Computed values

Within Boltzmann equation in PET-MAD, on a structure that the potential relaxed and DFT didn't, with Mg's mass set to 50.9, MgCO3 (R-3c) (temperature: 300, mass of: Mg, mass: 50.9) is found to have a κC/(κP + κC) at T = 300 K (MLIP-based phonon BTE, mass substitution on one element) of 3.00 %, a proportion of heat-carrying phonon scattering due to 4-phonon interactions at 300 K (Peierls-Boltzmann equation, machine-learning force field, one element assigned a different mass) of 9.0 %, a κ-weighted median phonon MFP at 300 K with mass substitution on one element (Boltzmann transport, ML force field) of 16.1 nm, a lattice thermal conductivity along the a axis at 300 K from the Boltzmann transport equation using a machine learning interatomic potential, with the mass of one element altered of 10.46 W m⁻¹ K⁻¹, a MLIP-based phonon thermal conductivity in the b direction at 300 K from Boltzmann transport theory with one element's mass artificially altered of 10.46 W m⁻¹ K⁻¹ and a κ_lat,c (300 K, BTE, ML potential, mass substitution on one element) of 10.80 W m⁻¹ K⁻¹. Within Boltzmann equation in PET-OMat, on a structure that the potential relaxed and DFT didn't, with Ge's mass set to 58.7, MgNiGe3O8 (R-3m) (temperature: 300, mass of: Ge, mass: 58.7) is found to have a κC/(κP + κC) at T = 300 K (MLIP-based phonon BTE, mass substitution on one element) of 6.00 %, a proportion of heat-carrying phonon scattering due to 4-phonon interactions at 300 K (Peierls-Boltzmann equation, machine-learning force field, one element assigned a different mass) of 3.0 %, a κ-weighted median phonon MFP at 300 K with mass substitution on one element (Boltzmann transport, ML force field) of 35.7 nm, a lattice thermal conductivity along the a axis at 300 K from the Boltzmann transport equation using a machine learning interatomic potential, with the mass of one element altered of 13.75 W m⁻¹ K⁻¹, a MLIP-based phonon thermal conductivity in the b direction at 300 K from Boltzmann transport theory with one element's mass artificially altered of 13.75 W m⁻¹ K⁻¹ and a κ_lat,c (300 K, BTE, ML potential, mass substitution on one element) of 4.62 W m⁻¹ K⁻¹. Within Boltzmann equation in PET-MAD, on a structure that the potential relaxed and DFT didn't, with Se's mass set to 32.1, ordered MgSe0.2S0.8 (I4/mmm) (temperature: 300, mass of: Se, mass: 32.1) is found to have a κC/(κP + κC) at T = 300 K (MLIP-based phonon BTE, mass substitution on one element) of 7.73 %, a proportion of heat-carrying phonon scattering due to 4-phonon interactions at 300 K (Peierls-Boltzmann equation, machine-learning force field, one element assigned a different mass) of 16.7 %, a κ-weighted median phonon MFP at 300 K with mass substitution on one element (Boltzmann transport, ML force field) of 28.6 nm, a lattice thermal conductivity along the a axis at 300 K from the Boltzmann transport equation using a machine learning interatomic potential, with the mass of one element altered of 9.16 W m⁻¹ K⁻¹, a MLIP-based phonon thermal conductivity in the b direction at 300 K from Boltzmann transport theory with one element's mass artificially altered of 9.16 W m⁻¹ K⁻¹ and a κ_lat,c (300 K, BTE, ML potential, mass substitution on one element) of 7.90 W m⁻¹ K⁻¹.